Simulation summary

formula & theory & remark & energy change on moving from the terrace to the foot of the step [eV] \\
\hline
a single Al adatom at an A step (with a square microfacet) of Zn(0001) & RPBE & the adatom is metastable, as it's lower once it enters or rearranges the surface & -0.721 \\